compound	symmetry	system	method	remark	shortest interatomic distance d(Ir–Ir) at the highest stress for pairs that were neighbours before straining [Å]	longest Ir–Ir bond length at peak stress (bonds as defined in the unstrained crystal) [Å]
Ir	Fm-3m	in compression along [111], other stresses relaxed	r²SCAN	past the first instability in r2SCAN	2.53	2.90